DFT results

| Compound | Symmetry | Case | Functional | Remark | Result |
|---|---|---|---|---|---|
| gaseous tBuNH2 | - | name: tert-butylamine | ωB97M-V//ωB97X-D3(BJ) | - | IE_v 9.29 eV; adiabatic ionization energy 8.53 eV |
| c-Si | - | Pd_Si-H_i pair, charge 0, spin 1/2, about C1 symmetry, nucleus: Si with 1 H at 1.70 Å, 3 Si at 2.32 to 2.37 Å and 1 Pd at 2.44 Å, 4.04 Å from the atom with the most spin | HSE06 | the isotropic part lacks core polarization | isotropic part of the ²⁹Si hyperfine tensor -18.3 MHz; silicon-29 dipolar hyperfine coupling constant (A∥ − A_iso)/2 -11.1 MHz |
| WC | P-6m2 | free-standing 0.44 nm thick (11-20) film, 3 atomic layers | RPBE on rescaled r2SCAN geometries | not checked against measurements | energy per atom relative to the bulk crystal at 0 K 1.076 eV atom⁻¹; effective surface energy γ_eff at 0 K (excess energy per nominal area) 3.56 J m⁻² |
| a Si dangling bond (backed by two Si and one O) with added OH near the interface of La-doped HfO2/SiO2 on Si(001) | - | 0.4 Å into the Si from interface 4, the lower (001) face of Si against SiO2 | HSE06 | one site in one model; the site was built around H, so may be tight; a lower structure may be missing; not checked against measurements | OH-radical binding energy (bound if >0), q = 0 before and after binding 5.17 eV; binding energy (positive if bound) relative to a free OH radical (Fermi level at the VBM of Si) 4.91 eV; binding energy (positive if bound) relative to a free OH radical (Fermi level at mid-gap of Si) 5.17 eV; binding energy (positive if bound) relative to a free OH radical (Fermi level at the CBM of Si) 5.17 eV |